DFT results

formula  symmetry  case  expt.  theory  remark  result
VTaLa<sub>2</sub>O<sub>8</sub>  #119  -  -  PET-OMAD-S (machine-learned potential)  -  bulk modulus 117 GPa
GaNb  #65  -  -  PET-MAD-S 1.6 (machine-learned potential)  doubtful: it relaxed to a cell whose proportions differ from the given one's by over 8%  lowest optical phonon frequency at Γ (imaginary shown as negative) 120.4 1/cm
ZrPdGa  P-6m2  on the lattice of NbPdGa  -  HSE  -  calculated band gap E<sub>g</sub> 0.0 eV
AlN  #225  at a pressure of 20 GPa  AlN (P63mc) at ambient pressure: electron mobility 426 cm²/(V s); AlN (wurtzite, P63mc) at ambient pressure: hole mobility 14 cm²/(V s) (highest value)  PBEsol on HSE06 bands with spin–orbit coupling  -  spherically averaged electron mobility μ<sub>n</sub> (300 K) 970.4 cm2/V·s; Tr(μ<sub>h</sub>)/3 at T = 300 K 96.25 cm2/V·s